## amorphous 3:1:2 indium-gallium-zinc oxide, O atom (neighbours Zn at 1.87 Å (which has 3 O), Zn at 1.97 Å (4 O), In at 2.14 Å (6 O); 3.0 Å from the defect) at an O vacancy (charge +1; the missing O was bonded to 1 In, 1 Ga and 2 Zn; nearest metals Ga at 2.0 Å, Zn at 2.1 Å, Zn at 2.3 Å, In at 2.6 Å and Ga at 3.3 Å)
LAK on r2SCAN geometries results
remark: not checked against measurements; a learned potential made the glass; this form is never the stable one in HSE06
isotropic ¹⁷O hyperfine coupling: -14.3 MHz
principal ¹⁷O hyperfine value (smallest in size): -8.4 MHz
principal ¹⁷O hyperfine value (middle in size): -8.7 MHz
principal ¹⁷O hyperfine value (largest in size): -25.7 MHz

## a-Ta2O5 with a surface OH coverage of 4.7 per nm², bis(ethylcyclopentadienyl)ruthenium adsorbed on a full inhibitor layer of aniline (bound by aniline + OH* → C6H6N* + H2O; 3.9 per nm²), 1.27 nm² surface unit cell
r2SCAN+rVV10 results
remark: not checked against measurements; one patch of a glass that a learned potential made; the slab has a lower form
molecular adsorption energy (negative if bound): -0.71 eV

## bare α-Al2O3(0001), surface O atom (bonded to 2 Al, and to Si of the adsorbate; 0.2 Å above the adsorbate-free surface's top heavy atom) beside intact adsorbed SiH2I2, coverage 0.73 per nm²
r2SCAN+rVV10 results
remark: at best metastable, as a reacted form is lower
shortest bond length O-Al: 1.82 Å
longest bond length O-Al: 1.95 Å
bond length O-Si (to the adsorbate): 1.69 Å

## SiH3(NiPr2) adsorbed on α-cristobalite SiO2(101) with 4.9 × 10¹⁴ single silanols per cm², molecular adsorption, coverage 0.61 nm⁻²
r2SCAN+rVV10 results
net Bader charge on the adsorbate: 0.09 e
vacuum level shift on adsorption: -0.49 eV

## Co(0001) with 1.2 Cl/nm² on the terrace, etch step *Co + *Cl → CoCl(g) (the Co is an adatom, and takes Cl from the terrace), surface unit cell of 0.84 nm²
rev-vdW-DF2//r2SCAN+rVV10 results
remark: not checked against measurements; the open-shell product is less sure
reaction energy (to the separated products): 3.91 eV
desorption energy of the gaseous product: 3.65 eV

## Al on N's site in a stack of amorphous HfO2 between TiN(111) electrodes with 5.2 more O per nm², in the electrode's outer plane at interface 1, at a site bonded to 6 Ti, 8.6×10¹³ per cm²
DFT-PBEsol results
remark: one site in one model; the defect moves or rebonds away from this site
Bader charge of the Al atom: 0.91 e

## the reaction CH2NC(CH3)NC* + O* → CHNC(CH3)NC* + OH* on Ir(111)
harmonic transition-state theory on rev-vdW-DF2 results
remark: this method missed its lab check on barriers
log10 of the forward rate constant in s⁻¹ (200 °C, per site at unit coverages): 3.6
log10 of the forward rate constant in s⁻¹ (300 °C, per site at unit coverages): 5.2
log10 of the forward rate constant in s⁻¹ (400 °C, per site at unit coverages): 6.4
log10 of the backward rate constant in s⁻¹ (300 °C, per site at unit coverages): 5.6

## adsorbate-free GaN(11-20), neutral Mg atom on Ga's site, surface cell area 1.14 nm²
r2SCAN+rVV10 results
mean length of the Mg atom's bonds to the host (in the top atomic layer): 2.02 Å
mean length of the Mg atom's bonds to the host (in the second atomic layer): 2.04 Å
mean length of the Mg atom's bonds to the host (in the third atomic layer): 2.05 Å
mean length of the Mg atom's bonds to the host (in the fourth atomic layer): 2.04 Å
mean length of the Mg atom's bonds to the host (in the fifth atomic layer): 2.04 Å

## polar orthorhombic (Pca21) Hf0.5Zr0.5O2 with Y on 6.25% of the cation sites and F on 3.12% of the anion sites, stress-free, one quasi-random Hf15Zr15Y2O62F2 cell, uniform polarization reversal with the polar and spacer layers swapping roles
DFT (LDA) results
remark: not checked against measurements
switching barrier: 69.3 meV per formula unit
energy of the reversed state relative to the start, with the dopants left in place: 37.8 meV per formula unit
spontaneous polarization (half the charge switched along c): 53.7 μC/cm²

## the reaction Ni(iPr-dad)2* → Ni(CH3CH(CH3)NCHCHNC(CH3)CH3)(iPr-dad)* + H* on Al/Ni-terminated NiAl(110), iPr-dad: 1,4-diisopropyl-1,4-diazabutadiene
harmonic transition-state theory on r2SCAN+rVV10//rev-vdW-DF2 results
remark: the same calculation in rev-vdW-DF2 missed its lab check on barriers
log10 of the forward rate constant in s⁻¹ (200 °C): 10.9
log10 of the forward rate constant in s⁻¹ (300 °C): 11.2
log10 of the forward rate constant in s⁻¹ (400 °C): 11.3
log10 of the backward rate constant in s⁻¹ (300 °C, per site at unit coverages): -2.2
log10 of the reaction probability per collision from the gas (300 °C): 0.0

## free-standing (101) slab of polar orthorhombic (Pca21) ZrO2 with 8 cation layers, polar axis: c, surface substitution: one O by 2 F, substitutions per face: 2, cell area: 37 Å²
one-shot HSE06 on r2SCAN+rVV10 orbitals and geometries results
remark: not checked against measurements; it may have no barrier to the lower form; only metastable; the k-mesh can miss a band edge
ionisation energy (polarization's positive face): 8.14 eV
ionisation energy (polarization's negative face): 10.60 eV
electron affinity (polarization's positive face): 3.39 eV
electron affinity (polarization's negative face): 5.85 eV
calculated band gap (counting any surface states): 4.75 eV

## adsorbate-free W (110) facet, C atom (bonded to H, 2 C and Ru; one of 5 alike) of intact adsorbed RuCp2, adsorbate coverage of 0.88 per nm²
r2SCAN on r2SCAN+rVV10 geometries results
remark: partly dissociated, with a bond stretched by over 18%
Bader charge of C (ground state): -0.11 e
Bader charge of C (with the core hole, counting its charge): -1.19 e
adsorbate's gain of Bader electrons with the core hole (which overstates the charge transfer): 0.81
range of the initial-state C 1s shifts over the like atoms (highest less lowest): 0.33 eV

## niobium-doped 2H-MoSe2 (P63/mmc) at a doping level of 3.2×10²⁰ atoms/cm³ (2% Mo-site substitution), neutral impurities arranged periodically in the bulk layered host, at the pure host's r2SCAN+rVV10 lattice constants
r2SCAN on r2SCAN+rVV10 geometries results
remark: the same calculation in HSE06 missed its lab check
change from spin-orbit coupling in the optical effective mass (undoped host with as many holes in rigid bands): -1 %

## (2×1) phase of H-covered Si(001), reaction SiH2(g) + H* → SiH3* (insertion in a surface bond) at a surface Si atom, surface cell area 2.36 nm²
HSE06-D3(BJ)//r2SCAN+rVV10 results
remark: not checked against measurements; a structure isn't fully relaxed
reaction energy (from the separated reactants to the product): -3.04 eV

## gas-phase reaction AsH2(OEt) → AsH2(OH) + C2H4
ωB97M-V//PBE0-D3(BJ) results
remark: not checked against measurements
activation enthalpy at 298 K (one step): 263.8 kJ/mol
Gibbs energy of activation at 298 K and 1 bar (one step): 259 kJ/mol
Gibbs energy of activation at 500 K and 1 bar (one step): 256 kJ/mol
Gibbs energy of activation at 700 K and 1 bar (one step): 253 kJ/mol

## gas-phase ion-pair formation e⁻ + ZnEt(NH2) → Zn(NH2)⁻ + C2H5⁺ + e⁻
PBE0-D3(BJ)//ωB97X-D3(BJ) results
remark: not checked against measurements
thermochemical threshold energy at 0 K: 9.87 eV

## unimolecular gas-phase decomposition of Ru(CO)3(PH3) to Ru(CO)2(PH3) + CO
r2SCAN-D4//ωB97X-D3(BJ) results
remark: not checked against measurements
bond dissociation energy at 0 K: 2.07 eV

## SiO2 on Si(001) under 1.5% biaxial tension, O atom (bonded to 3 Si at 1.75 to 1.92 Å; 2.6 Å from the defect's centre; 1.6 Å into the Si from the interface) at interstitial H (charge +1; 0.4 Å into the amorphous SiO2 from the interface) in a stack
HSE06 ΔSCF results
remark: atoms' shifts narrowly missed their lab check; one small model of the interface; includes a wider rearrangement of the stack
core-level O 1s binding-energy shift (relative to the same atom without the defect): 2.08 eV

## aqueous conversion of [MoO3(C3H2O4)(H2O)]²⁻ (distorted octahedral, singlet, ligand bound by 2 carboxyl O) to [MoO3(C3H2O4)]²⁻ (trigonal bipyramidal, singlet, ligand bound by 2 carboxyl O), balanced by liquid water; ligand, in any protonation state: malonate
PBE0-D3(BJ)/SMD//B3LYP-D4 with no outer waters results
remark: not checked against measurements
standard Gibbs energy change at 25 °C: -11.0 kJ/mol

## monoclinic HfO2 [P21/c], interstitial N, charge -1, at a 3-fold site of O, C1 symmetry
PBEsol at r2SCAN's lattice results
remark: the structure may be metastable in r2SCAN
bond length N-O (at the defect): 1.494 Å

## K interstitial in a-Ta2O5, charge +1, Fermi level at the gap centre, ⟨lowest-energy site⟩ averaged over the simulation cells
PBEsol on r2SCAN geometries results
remark: not checked against measurements; a learned potential made the glass
solution energy (against bulk K): -3.08 eV
solution energy (against a free K atom): -4.00 eV

## Sb substituting for Se in free-standing monolayer 2H-WSe2
r2SCAN+rVV10 results
remark: a lower bound, as the guest's own compounds aren't counted; not checked against measurements
formation energy when neutral (W-rich, with Sb from solid Sb): 1.56 eV
formation energy when neutral (Se-rich, with Sb from solid Sb): 2.37 eV

## 180° (11-20) wall in R3c-structured LiNb0.864Ta0.136O3, the Y wall, one random arrangement of 220 sites
HSE06 on r2SCAN+rVV10 geometries results
remark: not checked against measurements
wall energy: 161 mJ/m²
mean barrier for the wall to move one step, held flat: 37 mJ/m²

## Cu(111) (clean surface), ordered monolayer of the phosphonic acid C4H11O3P (R-PO(OH)2 → RPO3H* + ½ H2, R = butyl), 4.55 × 10¹⁴ molecules/cm², 1 per cell
optB88-vdW on rev-vdW-DF2 geometries results
remark: not checked against measurements
reaction energy per molecule (from the uncoated surface and the gas, negative if favourable): -1.88 eV

## Co(CH2CHCH2) adsorbed on the Si-terminated CoSi2(111) surface precovered with 16.1 Si atoms/nm², 1.12 nm² surface supercell
rev-vdW-DF2 results
remark: this method missed its lab check on clean surfaces
formation energy (against Co(s), CH4(g) and H2(g)): 2.15 eV
change in adsorption energy from the clean surface (positive if weaker): 0.49 eV

## gas-phase reaction Sb(OiPr)3 + H2O → Sb(OH)(OiPr)2 + iPrOH
PBE0-D3(BJ) results
remark: not checked against measurements; the barrier from the reactants' complex may be much higher
activation enthalpy at 298 K (one step, from separated reactants): 25.5 kJ/mol
activation entropy at 298 K and 1 bar (one step, from separated reactants): -165 J/(mol K)

## indium nitride [P63mc], glide on (11-22) with slip vector 1/3[-1-123], interplanar spacing 1.14 Å at the slip plane
HSE06 on r2SCAN geometries results
remark: not checked against measurements
unstable stacking fault energy (relaxed only along the normal): 2308 mJ/m²

## bare Mo(110), N atom (in C6H14N; bonded to 2 C, and to 2 Mo of the surface) of the adsorbed product of the step SiH3(NiPr2) → SiH3* + NiPr2*, coverage 0.89 per nm²
r2SCAN ΔSCF on r2SCAN+rVV10 geometries results
remark: its lab check passed, but had no case like this; the product may have lower forms
core-level N 1s binding energy (from the Fermi level, calibrated to one measured line): 398.14 eV

## amorphous In-Ga-Zn oxide (In:Ga:Zn = 4:2:3), In atom (with a share of the trapped electrons; neighbours O at 2.13, 2.23, 2.25 and 2.27 Å; nearest metal Zn at 2.78 Å; 1.54 Å from the defect) at an O vacancy holding one H (charge -1; as H on metal; the missing O was bonded to 2 In and 2 Ga; nearest metals In at 1.5 Å, Zn at 1.7 Å, In at 2.3 Å, Ga at 2.8 Å and Ga at 3.7 Å)
r2SCAN ΔSCF results
remark: not checked against measurements; a learned potential made the glass; metals trap two of the electrons, and in HSE06 such forms are almost never as stable as charge +1; without the cell's charged background, about 0.2 eV higher per unit of positive charge
core-level In 3d binding-energy shift (relative to its element's mean in the defect-free film): 0.06 eV

## bulk LaF3 [P-3c1], etch reaction LaF3(s) + Hacnac(g) → LaF2(acnac)(g) + HF(g) (acnac = 4-iminopent-2-en-2-olate)
RPBE//r2SCAN+rVV10 results
remark: only r2SCAN+rVV10 has a lab check's verdict
overall reaction energy per atom removed: 2.56 eV

## amorphous TiO2 with 4.1 OH per nm², reaction MoO2Cl2 → MoO2Cl* + Cl*, 1.46 nm² cell
ωB97M-V//r2SCAN+rVV10 results
remark: not checked against measurements; one patch of a glass that a learned potential made
reaction energy (from the separated reactants to the adsorbed products): -1.03 eV

## arsenic-doped 2H-MoTe2 (P63/mmc) at a doping level of 5.4×10²⁰ atoms/cm³ (2.08% Te-site substitution), layered crystal in bulk form, neutral dopant superlattice, r2SCAN+rVV10 cell parameters of the undoped host, SOC excluded
LAK on r2SCAN+rVV10 geometries results
remark: not checked against measurements
energy of the conduction valley at K relative to the band edge (undoped host): 0.172 eV
change on doping in the energy of the conduction valley at K relative to the band edge: -0.018 eV
depth of the valence valley at K below the valence band edge (undoped host): 0.025 eV
change on doping in the depth of the valence valley at K below the valence band edge: 0.096 eV